PtPd3Te8 (C2/m)
functional: DFT-r2SCAN
density of states within about 0.4 eV of the Fermi energy: 0.429 states/eV per atom

Fe5Mn2Ni5 (C2/m)
functional: DFT-PBEsol
remark: doubtful
magnetic moment: 0.7 μB/atom

Nb2AsP (Imm2), (010) surface plane, d_slab = 15.3 Å
functional: PET-OMat-S (machine-learned potential)
γ_surf: 2.2 J/m^2

Pb2CdSTe2 (P-3m1), (10-10) surface, 11.3 Å film
functional: DFT-r2SCAN
electron affinity: 4.2 eV

IrNi3Si2 (Pmc2_1)
functional: DFT (LDA)
density of states within about 0.4 eV of the Fermi energy: 0.314 states/eV per atom

Ag2Bi2O2SSe (P4mm), Pb replacing Bi (site 2 of 2), 1/8 substitution
functional: DFT (LDA)
theoretical largest energy gap near the Fermi level: 0.290 eV
theoretical E_gap (HOMO-LUMO): 0.000 eV

BaAuZn2Ga (I4mm), neutral Ga interstitial, 25-atom cell
functional: r2SCAN+D4
density of states within about 0.4 eV of the Fermi energy: 0.390 states/eV per atom

U2Ni2Sn (P4/mbm), (100) surface plane, d_slab = 6.7 Å
functional: PBEsol+SOC
magnetic moment: 0.3 μB/atom

Mg3YSc3 (P6_3/m), (0001) surface plane, d_slab = 10.5 Å
functional: DFT-PBEsol
γ_surf: 1.1 J/m^2

In3AlAs2Sb2 (Pmm2), Si replacing As (next to 4 In), 1/8 substitution
functional: DFT-HSE06
remark: doubtful: it includes the strain energy of another functional's geometry
ΔE_sub: 1.7 eV

Hf2GaC (R3m), Si replacing Ga, 1/7 substitution
functional: optB88-vdW
density of states within about 0.4 eV of the Fermi energy: 0.337 states/eV per atom

MnN (I4/mmm), Au substituting for Mn, 1 in 16
functional: DFT-r2SCAN
density of states within about 0.4 eV of the Fermi energy: 0.316 states/eV per atom
spin polarization P close to the Fermi level: 9.80 %
total spin magnetic moment of the cell: 4.793 μ_B
maximum spin magnetic moment on a single atom: 3.527 μ_B

Pt4Pd3 (Immm), neutral Pd vacancy (next to 6 Pd and 6 Pt), 35-atom cell
functional: DFT-PBEsol
density of states within about 0.4 eV of the Fermi energy: 1.560 states/eV per atom

TlCl2Br (Cm), free-standing 2D crystal, 2-layer-thick film
functional: r2SCAN+D3(BJ)
cleavage energy Ecl: 0.2 J/m^2

Zr2CoNiBi2 (P-4m2)
functional: HISS
remark: doubtful
excess enthalpy over a mechanical mixture of F-43m ZrNiBi and F-43m ZrCoBi: -4.384 meV/atom

AgZnPS4 (I-4), (100) surface plane, d_slab = 11.3 Å
functional: DFT-PBEsol
electron affinity: 3.7 eV